r2SCAN meta-GGA run on Ac2CdOsO8 (P-1) finished: Os 5d orbital occupancy per atom = 4.6, centroid of the occupied Os 5d PDOS (E_VBM = 0) = -5.66 eV, O 2p orbital occupancy per atom = 4.7, centroid of the occupied O 2p PDOS (E_VBM = 0) = -2.06 eV
r2SCAN meta-GGA run on LaNiRhSbP (P4/nmm) finished: Rh 4d orbital occupancy per atom = 8.3, Rh 4d-band center vs. EF (occupied states) = -2.97 eV, Sb 5s orbital occupancy per atom = 1.6, Sb 5s-band center vs. EF (occupied states) = -10.07 eV, Sb 5p orbital occupancy per atom = 3.4, Sb 5p-band center vs. EF (occupied states) = -4.32 eV
r²SCAN+rVV10 run on RhAu2Bi8 (No. 12) finished: Rh 4d orbital occupancy per atom = 8.5, Rh 4d-band center vs. EF (occupied states) = -2.47 eV, Au 5d orbital occupancy per atom = 9.7, Au 5d-band center vs. EF (occupied states) = -4.63 eV, Bi 6s orbital occupancy per atom = 1.9, Bi 6s-band center vs. EF (occupied states) = -10.95 eV
r2SCAN meta-GGA run on Y2Ru5InB2 (No. 127) finished: Y 4d orbital occupancy per atom = 2.0, Y 4d-band center vs. EF (occupied states) = -2.42 eV, Ru 4d orbital occupancy per atom = 7.3, Ru 4d-band center vs. EF (occupied states) = -2.08 eV, In 5s orbital occupancy per atom = 1.0, In 5s-band center vs. EF (occupied states) = -6.19 eV
r²SCAN+rVV10 run on C14H14N4O4Zn (No. 9) finished: N 2p orbital occupancy per atom = 3.7, centroid of the occupied N 2p PDOS (E_VBM = 0) = -5.23 eV, H 1s orbital occupancy per atom = 0.7, centroid of the occupied H 1s PDOS (E_VBM = 0) = -6.12 eV
r2SCAN meta-GGA run on Fe5Al2SiB2 (No. 6) finished: Fe 3d orbital occupancy per atom = 7.0, Fe 3d-band center vs. EF (occupied states) = -2.32 eV, Al 3p orbital occupancy per atom = 2.2, Al 3p-band center vs. EF (occupied states) = -4.87 eV, Si 3p orbital occupancy per atom = 2.9, Si 3p-band center vs. EF (occupied states) = -4.87 eV
r²SCAN+rVV10 run on C10H8Br4CdN2 (No. 14) finished: C 2p orbital occupancy per atom = 2.8, centroid of the occupied C 2p PDOS (E_VBM = 0) = -5.08 eV, Br 4p orbital occupancy per atom = 5.3, centroid of the occupied Br 4p PDOS (E_VBM = 0) = -1.57 eV
r²SCAN+U run on Ni2MnGeO6 (No. 146) finished: Ge 4p orbital occupancy per atom = 0.9, centroid of the occupied Ge 4p PDOS (E_VBM = 0) = -5.85 eV, O 2p orbital occupancy per atom = 5.1, centroid of the occupied O 2p PDOS (E_VBM = 0) = -3.75 eV